Simulation summary

Calculations on a neutral Se interstitial in PbCd5Se6 (R3, #146) (24-atom cell, chemical potentials of the pure elements) with optB86b-vdW (remark: doubtful: it includes the strain energy of another functional's geometry) yield a formation energy E_f of 0.88 eV.

With PET-OMat-S (machine-learned potential), we obtain for a neutral missing Ni atom (site 1 of 3) in Cr3Ni5 (Cmmm, #65) (32-atom supercell, Ni-rich conditions) a formation energy E_f of 1.61 eV.

With PET-OMat-S (machine-learned potential), we obtain for a neutral missing Sn atom in La3Zn2Sn2 (Immm, #71) (35-atom cell, chemical potentials of the pure elements) a formation energy E_f of 2.66 eV.

Calculations on a neutral Ga interstitial in Ga3Al5As8 (Cm, #8) (64-atom cell, chemical potentials of the pure elements) with r²SCAN+SOC (remark: doubtful: it includes the strain energy of another functional's geometry) yield a formation energy E_f of 3.23 eV.